First-principles data

crystal, symmetry, case, theory, d_NN(Rh–P) at q = +2 [angstrom], off-centre displacement of the Rh atom at charge +2 [angstrom], d_NN(Rh–P) at q = +1 [angstrom], off-centre displacement of the Rh atom at charge +1 [angstrom]
ordered In0.5Al0.5P, P-4m2, Al-site Rh, r²SCAN, 2.27, 0.01, 2.30, 0.11